First-principles data

With evGW@r2SCAN, we obtain for In3GaTe2S2 (Cm) a computed Eg of 1.6 eV. With DFT-PBEsol, we obtain for Al2Er (P6/mmm) (remark: doubtful: the run may have ended in a false, metastable or unconverged electronic or spin state) a D(E) averaged from about 0.2 eV below to about 0.2 eV above EF of 3.233 states/eV per atom, a mean Fermi speed of 0.835 10⁵ m/s and a spin polarisation near the Fermi level of -84.75 %. With DFT-PBEsol, we obtain for Fe2Mn (Cmcm) (-1.2% biaxial strain in the (100) plane) (remark: without LO-TO splitting) an ω_max(Γ) of 336 cm-1. With DFT-r2SCAN, we obtain for BaCaCs2Se4Zn (Cm) (remark: without LO-TO splitting) an ω_max(Γ) of 262 cm-1. With DFT-PBEsol, we obtain for CaCdMg2O4 (Cmmm) (-3% biaxial strain in the (001) plane) a volume per atom of 11 Å³/atom. With PET-OMat-S (machine-learned potential), we obtain for CaHgTe4Zn2 (I-4) a G_VRH of 11.02 GPa, a Young's modulus (Voigt–Reuss–Hill average) of 29.84 GPa, a C11 of 45.88 GPa, a C12 of 30.10 GPa, a C13 of 29.04 GPa and a C33 of 40.49 GPa. Calculations on YAu2Ga2 (I4/mmm) with MS-B86bl yield a volume per atom of 20 Å³/atom. Calculations on Sr2B2S5 (P1) with DFT-PBEsol yield a static relative permittivity of 8.